Simulation summary

* ordered Cs0.2Rb0.8F (C2/m): HSE calculated E_gap 7.39 eV